Simulation summary

DFT (r2SCAN) predicts that Al-doped antipolar orthorhombic Pbca HfO2 with 6.25% Al on the cation sites and 1.56% charge-compensating O vacancies on the O sites (clamped to the polar phase's (001) plane at -3% biaxial strain, in its own lowest orientation, one quasi-random Hf30Al2O63 cell) (remark: not checked against measurements) has an energy relative to the polar Pca21 film of -59.9 meV per formula unit.
RPBE//rev-vdW-DF2 predicts that W(110) with adsorbed BBr2 (remark: the same calculation in rev-vdW-DF2 missed its lab check; some starts fell apart, so it may be short-lived) has a formation energy (against HBr(g), BH3(g) and H2(g)) of -2.48 eV.